At the DFT-PBEsol level, layered h-AlN (constrained to planar sheets) (lattice-matched in plane to wurtzite (0001), biaxially strained by -2%) (remark: the same calculation in HSE06 missed its lab check) shows a computed band gap of 3.7 eV.

According to r²SCAN-D4//rev-vdW-DF2, solid Zn(C14H24N)(C5Me5) (C14H24N has SMILES Cc1c(C)c(C)[c-](CCCN(C)C)c1C) (molecular crystal, SG P21/c, 4 f.u./primitive cell) (remark: the same calculation in rev-vdW-DF2 missed its lab check on differences between like compounds) has a static sublimation energy (no vibrations) of 128.3 kJ/mol, a sublimation enthalpy at 298 K (estimated as the static energy minus 2RT) of 123.3 kJ/mol and a D4 dispersion part of the static sublimation energy of 85.7 kJ/mol.

According to DFT-r2SCAN, the C11b-MoSi2(110)/B1-TiN(111) (7 atomic planes, Ti-terminated)/C11b-MoSi2(110) stack (layers given from bottom to top, coincidence supercell of 3:7:3 surface cells, strain ≤ 0.8%, close-packed directions rotated by 19° then 19° from one crystal to the next) (remark: an idealized interface) has an interlayer spacing (between the TiN and the upper MoSi2) of 2.32 Å, a shortest N-Si distance (between the TiN and the upper MoSi2) of 3.42 Å, a shortest N-Mo distance (between the TiN and the upper MoSi2) of 3.64 Å, a shortest Ti-Si distance (between the TiN and the upper MoSi2) of 2.47 Å and a shortest Ti-Mo distance (between the TiN and the upper MoSi2) of 2.63 Å.

At the RPBE ΔSCF on r²SCAN+rVV10 geometries level, an O atom (in C8H8O2Ru; bonded to C; one of 2 alike) of reacted tricarbonyl(1,3-cyclohexadiene)ruthenium (split into C8H8O2Ru (on Cu) and CO (on Cu)) on bare Cu(111) (coverage 1.14 per nm²) (remark: not checked against measurements; other products may be lower) shows a core-level O 1s binding-energy shift (relative to O bonded to C in gaseous Ru(chd)(CO)3, after adding the adsorbate-free surface's work function) of -2.42 eV.

According to RPBE + defect scattering theory, Os2Al3 (I4/mmm) (remark: not checked against measurements) has a residual resistivity per at.% of excess Os (dilute limit, with Os on Al's site as the compensating defect, at the 2a Al site) of 59.2 μΩ cm.

At the DFT-HSE06 level, a Si atom (bonded to 4 Si at 2.35 to 2.38 Å; 9.3 Å into the Si from the interface) in a stack of Si(001)–Si3N4 interface (remark: one small model of the interface) shows an intrinsic-atomic-orbital (IAO) charge of Si (ground state) of 0.00 e.

According to r²SCAN on r²SCAN+rVV10 geometries, a surface O atom (bonded to H and Al; level with the surface's top heavy atom; one of 2 alike) of OH-terminated amorphous Al2O3 (7.2 OH nm⁻²) (remark: one small patch, and a learned potential made the glass; the surface is metastable, as it has a lower form) has a Bader charge of O (ground state) of -1.46 e, a Bader charge of O (with the core hole, counting its charge) of -0.82 e and a range of the initial-state O 1s shifts over the like atoms (highest less lowest) of 0.13 eV.

According to B3LYP-D4/C-PCM with no outer waters, aqueous [Hf(H2O)8]⁴⁺ (square antiprismatic, singlet) has a shortest bond length from Hf to water of 2.205 Å and a longest bond length from Hf to water of 2.238 Å.

At the transition-state theory on HSE06-D3(BJ)//r²SCAN+rVV10 level, the reaction H2(g) + CH3* → H* + CH4(g) (exchange with a surface group; the molecule's H atom bonds to the surface group's C atom, and the rest of the molecule stays on the surface) at a surface Ga atom on otherwise clean GaAs(001)-c(4×4)α (a neighbouring As bears H, the dimer is the middle one of its block, 1.28 nm² cell) (remark: not checked against measurements) shows a log10 of the rate of crossing the barrier in s⁻¹ (from the gas at 1 Torr, per free site, 400 °C) of -9.3, a log10 of the rate of crossing the barrier in s⁻¹ (from the gas at 1 Torr, per free site, 550 °C) of -6.7 and a log10 of the rate of crossing the barrier in s⁻¹ (from the gas at 1 Torr, per free site, 700 °C) of -5.0.

At the HISS level, oxygen vacancy near the a-Al2O3/a-InGa3Zn2O8 interface (2.3 Å into the amorphous InGa3Zn2O8 from interface 2, total charge +2, reaction: H in the O vacancy + H on a nearby anion → the vacancy + H2) (remark: one path at one site in one model; the H2 is bound to the site; may include a change elsewhere in the stack; more than one step, with one saddle converged; the reactants have a lower arrangement; not checked against measurements) shows a forward barrier of 1.54 eV.

At the HSE06 on r²SCAN geometries level, an isolated Al atom dissolved in a-SiO2 (OH:Si = 1:6) (net charge +1, mean of the cells) (remark: not checked against measurements; the glass is a bond-switching model; a lower path may be missing) shows a barrier to migrate 10 Å from its lowest site of 4.10 eV.

According to ωB97M-V/C-PCM//B3LYP-D4, the aqueous cleavage of the Si-F bond of Si(SiH3)3-F (a cluster model of silicon after a halogen's etch) by water (3 further explicit waters, in pure water, associative path) (remark: this method missed its lab check) has a Gibbs energy barrier at 25 °C (largest rise from the reactants or any minimum reached first) of 89.4 kJ/mol and a log10 of the Eyring rate per bond in s⁻¹ (25 °C, in pure water) of -2.9.

According to rev-vdW-DF2, monolayer SnS2 on a polar monolayer of α-In2Se3-type Ga2Se3 (1×1 on 1×1 cells, the polar layer strained to fit, the polar layer's dipole away from SnS2, which lies on its sixfold side) (remark: not checked against measurements) has a valence band maximum relative to the vacuum above of -5.977 eV and a conduction band minimum relative to the vacuum above of -5.448 eV.

At the transition-state theory on optB88-vdW//r²SCAN+rVV10 level, MoO2Cl2 adsorbed on a full inhibitor layer of acetylacetone (enol) (bound by Hacac + OH* → C5H7O2* + H2O; 0.7 per nm²) on methylated a-SiO2 (SiOCH model) with 2.8 Si-CH3 and 1.4 OH per nm² (supercell area of 1.45 nm²) (remark: not checked against measurements; one patch of a glass that a learned potential made; the slab may have a lower form; with estimated vibrations) shows a log10 of the rate constant of molecular desorption in s⁻¹ (250 °C) of 11.9 and a log10 of the rate constant of molecular desorption in s⁻¹ (400 °C) of 12.9.

According to rev-vdW-DF2 on r²SCAN+rVV10 geometries, one Pt atom adsorbed on 4% biaxially tensile-strained free-standing monolayer h-BN with a single B vacancy (remark: not checked against measurements; leaving the opening costs more) has a barrier to pass through the sheet from where it lands of 0.78 eV.

At the PBEsol (partly with r²SCAN force constants) + T-matrix and Boltzmann transport level, Cl on the O site in bromellite (beryllia) (q = +1, n_def = 1 × 10²⁰ cm⁻³, no scattering by free carriers) (remark: the same calculation in r2SCAN missed its lab check on dopants that give free carriers) shows a mean phonon-defect scattering rate from the mass change alone (3 THz) of 0.28 ns⁻¹, a mean phonon-defect scattering rate from the mass change alone (4 THz) of 1.0 ns⁻¹, a mean phonon-defect scattering rate from the mass change alone (6 THz) of 8.5 ns⁻¹, a mean phonon-defect scattering rate from the mass change alone (8 THz) of 54 ns⁻¹, a mean phonon-defect scattering rate from the mass change alone (12 THz) of 44 ns⁻¹ and a mean phonon-defect scattering rate from the mass change alone (16 THz) of 52 ns⁻¹.